DFT results

* Si, (In_Si–In_Si) defect complex, charge -1, spin 1/2, about D3d symmetry, nucleus: Si with 4 Si at 2.34 to 2.36 Å, 5.83 Å from the atom with the most spin, mean of 6 alike: HSE06 (remark: the isotropic part lacks core polarization) weakest principal silicon-29 hyperfine coupling -10.8 MHz, ²⁹Si hyperfine parameter A_2 (principal values ordered by magnitude) -11.1 MHz, largest-magnitude principal value of the ²⁹Si hyperfine tensor -16.2 MHz
* 4H-SiC (P63mc), As on Si's site next to a vacancy of Si, 4H polytype, charge -1, spin 1, on the quasi-cubic site of Si and the quasi-cubic site of Si, about C1 symmetry, nucleus: Si with 4 C at 1.83 to 1.90 Å, 4.92 Å from the atom with the most spin: HSE06 (remark: the isotropic part lacks core polarization) weakest principal silicon-29 hyperfine coupling 16.6 MHz, ²⁹Si hyperfine parameter A_2 (principal values ordered by magnitude) 16.9 MHz, largest-magnitude principal value of the ²⁹Si hyperfine tensor 17.4 MHz
* beta-N4Si3 (P6_3/m), V_N center, charge +2, spin 1/2, on the N site with 3 Si at a mean 1.73 Å, about Cs symmetry, nucleus: Si with 3 N at 1.68 Å, with the most spin: HSE06 (remark: this charge is never the stable one; the isotropic part lacks core polarization) weakest principal silicon-29 hyperfine coupling -78.9 MHz, ²⁹Si hyperfine parameter A_2 (principal values ordered by magnitude) -79.2 MHz, largest-magnitude principal value of the ²⁹Si hyperfine tensor -122 MHz
* α-quartz O2Si, Ag_Si center, charge -2, spin 1/2, about C2 symmetry, nucleus: Si with 4 O at 1.55 to 1.66 Å, 3.34 Å from the atom with the most spin, mean of 2 alike: HSE06 (remark: the isotropic part lacks core polarization) weakest principal silicon-29 hyperfine coupling -1.92 MHz, ²⁹Si hyperfine parameter A_2 (principal values ordered by magnitude) -2.54 MHz, largest-magnitude principal value of the ²⁹Si hyperfine tensor -5.34 MHz